We ran r²SCAN+U+rVV10 on monoclinic K$_{2}$Ni(CO$_{3}$)$_{2}$·4H$_{2}$O (P2$_{1}$/c) and found that its first moment of the normalized potassium partial phonon density of states is 131 cm^-1, its first moment of the normalized nickel partial phonon density of states is 216 cm^-1, its first moment of the normalized hydrogen partial phonon density of states is 1686 cm^-1, its first moment of the normalized carbon partial phonon density of states is 1000 cm^-1 and its first moment of the normalized oxygen partial phonon density of states is 469 cm^-1. When Tl2GeSe3 (P-1) is calculated with r²SCAN and r²SCAN+rVV10, the electronic contribution to the dielectric constant is 8.50, the ionic part of the relative permittivity is 14.2, the n is 2.92, the n$_{max}$ − n$_{min}$ is 0.355, the electronic zero-frequency reflectivity R(0) is 0.239 and the clamped-ion polarisability is 29.7 Å³ per formula unit. When holes in layered hexagonal MoMgN$_{2}$ is calculated with r²SCAN+SOC (remark: The undoped crystal's own electrons and holes change the coefficient by 10 μV/K or more up to 10¹⁸ per cm³ at 900 K, and the second set's often at heavier doping and lower temperature too. Those values hang on the gap, and on giving electrons and holes the same relaxation time. r2SCAN usually makes a gap too narrow. HSE06 gives these bands a gap of 1.24 eV), the thermoelectric power at 900 K and a carrier density of 1e+18 cm⁻³ is 320 μV/K, the thermoelectric power at 900 K and a carrier density of 1e+19 cm⁻³ is 347 μV/K and the thermoelectric power at 900 K and a carrier density of 1e+20 cm⁻³ is 168 μV/K. We ran r²SCAN+rVV10 on Cd2As3I (C2/c) (at 600 K) and found that its lattice thermal conductivity κ$_{L}$ is 0.78 W/mK, its lattice thermal conductivity κ$_{pure}$ of isotopically pure material is 0.78 W/mK, its lattice thermal conductivity at a grain size of 100 nm is 0.61 W/mK, its phonon thermal diffusivity is 0.51 mm²/s, its isochoric heat capacity per unit volume is 1.54 MJ/(m³ K) and its heat-capacity-weighted anharmonic phonon linewidth as a percentage of frequency is 5.6.